DFT results

Within LAK on r2SCAN geometries, a Zn atom (bonded to 4 O; 3.79 Å from the defect) at an O vacancy holding one H (charge +1; as H on metal; the missing O was bonded to 1 In, 2 Ga and 1 Zn; nearest metals Ga at 1.8 Å, Zn at 1.9 Å, In at 2.6 Å, Ga at 2.9 Å and Ga at 3.3 Å) in amorphous In-Ga-Zn oxide (In:Ga:Zn = 1:3:6) (remark: such values missed their lab check; a learned potential made the glass; includes a lasting rearrangement of the glass) is found to have a ⁶⁷Zn quadrupolar coupling constant C_Q of 19.7 MHz.
Within LAK on r2SCAN geometries, a Zn atom (bonded to 4 O at 1.90 to 2.04 Å) (the lower in coupling of 2 such) in amorphous multicomponent oxide with In, Ga and Zn cations in a mole ratio of 5:1:6 (undefected host, quenched structure no. 4) (remark: such values missed their lab check; a learned potential made the glass) is found to have a ⁶⁷Zn quadrupolar coupling constant C_Q of -21.1 MHz.
Within DFT-r2SCAN, a Zn atom (bonded to 4 O; 3.78 Å from the defect) at an O vacancy holding two H (charge +2; as one H on metal and a hydroxyl; the missing O was bonded to 1 In, 1 Ga and 2 Zn; nearest metals Zn at 1.8 Å, Zn at 2.0 Å, Ga at 2.2 Å, In at 2.9 Å and Zn at 3.3 Å) in amorphous multicomponent oxide with In, Ga and Zn cations in a mole ratio of 2:1:2 (remark: such values missed their lab check; a learned potential made the glass) is found to have a ⁶⁷Zn quadrupolar coupling constant C_Q of 16.6 MHz and a η (EFG) of 0.59.
A Zn atom (bonded to 4 O at 1.82 to 2.04 Å) in low-density non-crystalline InGaZnO4 (mass density 4.75 g/cm³) (undefected host, quenched structure no. 5) was studied in r2SCAN with semicore states (remark: such values missed their lab check; a learned potential made the glass), where its ⁶⁷Zn quadrupolar coupling constant C_Q equals -29.2 MHz.
Within DFT-r2SCAN, a Zn atom (bonded to 3 O; 3.84 Å from the defect) at interstitial H (charge -1; as H on metal; nearest metals Ga at 1.6 Å, Zn at 2.0 Å, Zn at 2.8 Å, Zn at 2.9 Å and Zn at 3.1 Å) in amorphous Ga-Zn oxide (Ga:Zn = 1:5) (remark: such values missed their lab check; a learned potential made the glass; usually not the lowest form at this charge; includes a lasting rearrangement of the glass) is found to have a ⁶⁷Zn quadrupolar coupling constant C_Q of 52.5 MHz and a η (EFG) of 0.29.
Within DFT-r2SCAN, a Zn atom (bonded to 4 O; 3.52 Å from the defect) at an O vacancy holding one H (charge +1; as H on metal; the missing O was bonded to 4 Zn; nearest metals Zn at 1.8 Å, Zn at 1.8 Å, Zn at 2.4 Å, Zn at 2.9 Å and Zn at 3.1 Å) in In-Zn-O in the amorphous phase (In:Zn at. ratio 1:5) (remark: such values missed their lab check; a learned potential made the glass) is found to have a ⁶⁷Zn quadrupolar coupling constant C_Q of -13.8 MHz and a η (EFG) of 0.39.
Within DFT-r2SCAN, a Zn atom (bonded to 4 O at 1.92 to 2.07 Å) in amorphous In-Ga-Zn oxide (In:Ga:Zn = 1:3:2) (defect-free, quenched sample 7) (remark: such values missed their lab check; a learned potential made the glass) is found to have a ⁶⁷Zn quadrupolar coupling constant C_Q of 22.6 MHz and a η (EFG) of 0.78.
Within LAK on r2SCAN geometries, a Zn atom (neighbours O at 1.94, 1.96, 2.11 and 2.18 Å; H at 1.78 Å; nearest metal Ga at 3.00 Å; 1.77 Å from the defect) at an O vacancy holding one H (charge +1; as H on metal; the missing O was bonded to 2 In, 1 Ga and 1 Zn; nearest metals Zn at 1.8 Å, In at 2.0 Å, In at 2.1 Å, Ga at 2.8 Å and Ga at 3.5 Å) in amorphous In-Ga-Zn oxide (In:Ga:Zn = 3:1:2) (remark: such values missed their lab check; a learned potential made the glass) is found to have a ⁶⁷Zn quadrupolar coupling constant C_Q of -19.4 MHz and a η (EFG) of 0.53.
A Zn atom (bonded to 3 O; to 4 O without the defect; 3.33 Å from the defect) at an O vacancy holding one H (charge +1; as H on metal; the missing O was bonded to 4 Zn; nearest metals Zn at 2.1 Å, Zn at 2.3 Å, Zn at 2.4 Å, Zn at 2.6 Å and Zn at 3.3 Å) in amorphous In-Ga-Zn oxide (In:Ga:Zn = 1:1:4) was studied in DFT-r2SCAN (remark: such values missed their lab check; a learned potential made the glass; includes a lasting rearrangement of the glass), where its ⁶⁷Zn quadrupolar coupling constant C_Q equals 50.4 MHz and its η (EFG) equals 0.47.
Within HSE06 on r2SCAN geometries, a Zn atom (bonded to 5 O at 1.89 to 2.49 Å) in amorphous multicomponent oxide with In, Ga and Zn cations in a mole ratio of 2:1:1 (undefected host, quenched structure no. 3) (remark: such values missed their lab check; a learned potential made the glass) is found to have a ⁶⁷Zn quadrupolar coupling constant C_Q of -24.5 MHz.
A Zn atom (bonded to 4 O; 3.95 Å from the defect) at an O vacancy holding two H (charge 0; as two H on metals; the missing O was bonded to 1 In and 3 Zn; nearest metals Zn at 2.1 Å, Zn at 2.1 Å, Zn at 2.3 Å, In at 2.3 Å and Zn at 3.2 Å) in In-Zn-O in the amorphous phase (In:Zn at. ratio 1:3) was studied in HSE06 on r2SCAN geometries (remark: such values missed their lab check; a learned potential made the glass), where its ⁶⁷Zn quadrupolar coupling constant C_Q equals 23.7 MHz.
Within LAK on r2SCAN geometries, a Zn atom (bonded to 4 O; 3.37 Å from the defect) at interstitial H (charge -1; as a hydroxyl; nearest metals Ga at 2.3 Å, Zn at 2.4 Å, Zn at 2.5 Å, Zn at 2.5 Å and In at 3.1 Å) in amorphous multicomponent oxide with In, Ga and Zn cations in a mole ratio of 1:1:2 (remark: such values missed their lab check; a learned potential made the glass; it may ionize in a larger cell; metals trap two of the electrons, and in HSE06 such forms are almost never as stable as charge +1) is found to have a ⁶⁷Zn quadrupolar coupling constant C_Q of -18.6 MHz.
Within DFT-r2SCAN, a Zn atom (bonded to 4 O; 3.98 Å from the defect) at interstitial H (charge +1; as a hydroxyl; nearest metals Zn at 2.5 Å, Zn at 2.5 Å, Zn at 2.5 Å, Ga at 3.2 Å and Ga at 3.2 Å) in amorphous multicomponent oxide with In, Ga and Zn cations in a mole ratio of 1:2:1 (remark: such values missed their lab check; a learned potential made the glass) is found to have a ⁶⁷Zn quadrupolar coupling constant C_Q of -19.7 MHz and a η (EFG) of 0.82.
A Zn atom (bonded to 3 O; to 4 O without the defect; 3.51 Å from the defect) at an O vacancy holding two H (charge +2; as one H on metal and a hydroxyl; the missing O was bonded to 1 In and 3 Zn; nearest metals In at 2.0 Å, Zn at 2.1 Å, Zn at 2.3 Å, Zn at 2.8 Å and Zn at 3.1 Å) in amorphous multicomponent oxide with In, Ga and Zn cations in a mole ratio of 3:1:1 was studied in LAK on r2SCAN geometries (remark: such values missed their lab check; a learned potential made the glass), where its ⁶⁷Zn quadrupolar coupling constant C_Q equals 54.9 MHz.